Computed values

gas-phase ligand-exchange reaction MoO$_{2}$Cl$_{2}$ + SiH$_{2}$Cl$_{2}$ → MoH(O)$_{2}$Cl + SiHCl$_{3}$ by PBE0-D3(BJ)//ωB97X-D3(BJ) (remark: not checked against measurements) → activation enthalpy at 298 K (from separated reactants, singlet path) 90.7 kJ/mol
gas-phase reaction Y(iPr-fmd)3 + NH3 → Y(NH2)(iPr-fmd)2 + HiPr-fmd, iPr-fmd: N,N'-diisopropylformamidinato by PBE0-D3(BJ) (remark: not checked against measurements; the saddle lies below the separated products; the barrier from the reactants' complex may be much higher) → activation enthalpy at 298 K (one step, from separated reactants) -3.9 kJ/mol, activation entropy at 298 K and 1 bar (one step, from separated reactants) -148 J/(mol K)
the gas-phase ligand exchange HfCl4 + Si2H6 → HfHCl3 + SiH3SiH2Cl by r2SCAN-D4//ωB97X-D3(BJ) (remark: not checked against measurements; the saddle lies below the separated products) → activation enthalpy at 298 K (from separated reactants, singlet path) 110.9 kJ/mol
gas-phase reaction Hf(NMe2)3(NEt2) → Hf(NHEt)(NMe2)3 + C2H4 by ωB97M-V//PBE0-D3(BJ) (remark: not checked against measurements) → activation enthalpy at 298 K (one step) 273.7 kJ/mol, Gibbs energy of activation at 298 K and 1 bar (one step) 275 kJ/mol, Gibbs energy of activation at 500 K and 1 bar (one step) 275 kJ/mol, Gibbs energy of activation at 700 K and 1 bar (one step) 275 kJ/mol
gas-phase silyl group transfer between WBr5 and SiH4 producing W(SiH3)Br4 and HBr by r2SCAN-D4//ωB97X-D3(BJ) (remark: not checked against measurements; a structure keeps a stray imaginary mode; strong spin-orbit coupling is left out) → activation enthalpy at 298 K (from separated reactants, doublet path) 95.9 kJ/mol
gas-phase reaction Sc(NMe2)3 + NH3 → Sc(NH2)(NMe2)2 + HNMe2 by PBE0-D3(BJ) (remark: not checked against measurements; the saddle lies below the separated products; the reactants first form a complex; the barrier from the reactants' complex may be much higher) → activation enthalpy at 298 K (one step, from separated reactants) -59.0 kJ/mol, activation entropy at 298 K and 1 bar (one step, from separated reactants) -140 J/(mol K)
gas-phase conversion of RhCl(CO)$_{2}$ to Rh(SiH$_{3}$)(CO)$_{2}$ via silylation by Si$_{2}$H$_{6}$ with release of SiH$_{3}$Cl by CCSD(T)//ωB97X-D3(BJ) (remark: not checked against measurements; the saddle lies below the separated products; its basis overbinds saddles with such heavy atoms, so the barrier is probably too low) → activation enthalpy at 298 K (from separated reactants, singlet path) -93.7 kJ/mol
gas-phase reaction Sc(Me-amd)Cp2 → Sc(CH3)Cp2 + CH3NCNCH3, Me-amd: N,N'-dimethylacetamidinate by r2SCAN-D4//PBE0-D3(BJ) (remark: the same calculation in ωB97M-V missed its lab check on main-group barriers; the saddle lies below the separated products; a bond opens before this saddle, over an unknown barrier) → activation enthalpy at 298 K (one step) 226.7 kJ/mol
gas-phase reaction Rh(MeCp)(CO)2 + NH3 → Rh(NH2)(CO)2 + MeCpH by r2SCAN-D4//PBE0-D3(BJ) (remark: not checked against measurements; the saddle lies below the separated products; the barrier from the reactants' complex may be much higher) → activation enthalpy at 298 K (one step, from separated reactants) 102.7 kJ/mol
gas-phase reaction PH2(tBu) + HF → PH(tBu)F + H2 by ωB97M(2)//PBE0-D3(BJ) (remark: not checked against measurements; the barrier from the reactants' complex may be much higher) → activation enthalpy at 298 K (one step, from separated reactants) 241.6 kJ/mol
the gas-phase reaction SiMe3(NEt2) + HF → SiMe3F + HNEt2 by PBE0-D3(BJ) (remark: not checked against measurements; the barrier from the reactants' complex may be much higher) → activation enthalpy at 298 K (one step, from separated reactants) 13.3 kJ/mol, activation entropy at 298 K and 1 bar (one step, from separated reactants) -157 J/(mol K)
gas-phase reaction Al(N(CH3)2)2(iPr-amd) → AlH(N(CH3)2)(iPr-amd) + CH3NCH2, iPr-amd: N,N'-diisopropylacetamidinate by rev-vdW-DF2//PBE0-D3(BJ) (remark: the same calculation in ωB97M-V missed its lab check on main-group barriers) → activation enthalpy at 298 K (one step) 194.3 kJ/mol